crystal & system & method & d(C_ads–W_surf), shortest [Å] & d(Hf_ads–W_surf), shortest [Å] & precursor Hf height relative to the top of the undisturbed layer (highest heavy atom) [Å] & net Bader charge on the adsorbed molecule [e] \\
\hline
bare W(110) & dimethylbis(methylcyclopentadienyl)hafnium adsorbed on a full inhibitor layer of aniline (bound by aniline → C6H6N* + ½ H2; 2.0 per nm²), less one molecule per cell,, 1.48 nm² cell & r²SCAN+rVV10 & 2.23 & 2.82 & 0.2 & -1.34 \\